First-principles data

## CsSrPuBr₆ [P3̄1c, no. 163]
r2SCAN+rVV10 results
volume: 42.3 Å³ per atom